According to EAM (force field), Fe2Ni5 (C2/m, No. 12) has a bulk modulus of 250 GPa.
According to DFT (PBEsol), TaSbO5 (Pmc21) has a bulk modulus of 176 GPa.
According to PET-OMat-S (machine-learned potential), Cd3Hg2S4Te (Imm2, No. 44) has a bulk modulus of 47 GPa.
According to MACE-MPA-0 (machine-learned potential), Ta2NbCo9 (R-3m, No. 166) has a bulk modulus of 241 GPa.